## (100) NdRh2Si2 surface (I4/mmm), 8.0 Å thick
DFT (PBE) results
electron work function: 3.78 eV

## Rb2B2SeS5 (P2_1)
MS2 results
remark: doubtful: it includes the strain energy of another functional's geometry
ΔH_mix relative to RbBSe3 (P21/c) and RbBS3 (P21/c): -7.411 meV per atom

## W2Ag (Fmmm), (001) surface, 6.9 Å film
r2SCAN meta-GGA results
E_surf: 4.03 J m⁻²

## ZrSn3O8 (I-42m)
MACE-MPA-0+D3(BJ) (machine-learned potential) results
Γ-point frequency of the computational cell's topmost phonon branch: 709.8 cm-1

## boron nitride (P-6m2), F_i^0 defect, 36-atom host supercell, N-rich regime
rev-vdW-DF2 results
defect formation energy: 0.18 eV

## B13C2 (R-3m), neutral B vacancy (next to 2 C), 30-atom cell, C-rich
DFT-LDA results
remark: doubtful: it includes the strain energy of another functional's geometry
defect formation energy: 1.09 eV

## (001) MnP-type platinum monosilicide surface, 5.9 Å thick
DFT (PBE) results
electron work function: 4.67 eV
measured: PtSi (Pnma): work function = 5.4 eV (approximate mid-value of reported values)

## alpha-MoB2 (P6/mmm), (11-20) surface, 9.1 Å film
r2SCAN+SOC results
remark: doubtful: it includes the strain energy of another functional's geometry
E_surf: 2.23 J m⁻²